DFT results

We ran LAK on r²SCAN geometries on an O atom (bonded to 1 In and 2 Ga; 4.00 Å from the defect) at an O vacancy holding two H (charge 0; as two H on metals; the missing O was bonded to 2 In and 1 Zn; nearest metals In at 2.0 Å, In at 2.4 Å, Zn at 3.2 Å, Ga at 3.3 Å and Ga at 3.6 Å) in amorphous InGaZnO4 (a-InGaZnO4) (remark: such values missed their lab check; a learned potential made the glass) and found that its nuclear quadrupole coupling constant C_Q of ¹⁷O is 4.78 MHz.